Simulation summary

Calculations on AgCdGaTe2Se [Cc] (+3% biaxial strain in the (100) plane, other dimensions held) with PBEsol0 yield a theoretical smallest direct gap of 1.392 eV. Calculations on rhombohedral Co3MoSi4 [R3] with HISS yield a density of states within about 0.2 eV of the Fermi level of 0.210 states/eV per atom. With HSE06, we obtain for CsSrCaO6I [R3] a volume of 17.1 Å³/atom. With PBEsol, we obtain for CoNiCu3 [Imm2] (+1.8% shear strain between [001] and [010]) a net moment of 0.37 μB/atom. Calculations on orthorhombic AlFeGa [Pmmm] with PBEsol+SOC yield a net moment of 0.00 μB/atom. Calculations on rhombohedral At3P [R-3] ((0001)-plane biaxial strain: +1.5%, cell clamped out of plane) with HSE06+D3(BJ) yield a theoretical band gap of 2.19 eV. Calculations on HfZrSbAs [P63mc] with mBEEF yield a density of states within about 0.4 eV of the Fermi level of 0.273 states/eV per atom and an energy relative to the P-6m2 order of -0.775 meV/atom. Calculations on tetragonal AsCdGdO [P4/nmm] ((001)-plane biaxial strain: -2.4%, cell clamped out of plane) with PBEsol yield a mean distance to the nearest neighbour of 2.500 Å, a shortest distance from Gd to its first shell of neighbours of 2.275 Å and a longest distance from Gd to its first shell of neighbours of 2.275 Å. With r2SCAN, we obtain for monoclinic ReSe4Sn [P2/m] a net moment of 0.31 μB/atom. With SCAN, we obtain for orthorhombic Nb2Pd3Pt [Pmm2] (remark: doubtful: it includes the strain energy of another functional's geometry) an energy of formation of -0.58 eV/atom. Calculations on orthorhombic Ag3Pt3Ru2 [Pmm2] with PBEsol+DMFT yield a largest lasting moment of a d shell in the paramagnet of 0.869 μB, a largest instantaneous moment of a d shell of 1.752 μB and a mass enhancement of the quasiparticles of 1.534. Calculations on trigonal CsF6LuZn [P312] with MGGAC yield a mean electron mass of 0.59 m_e.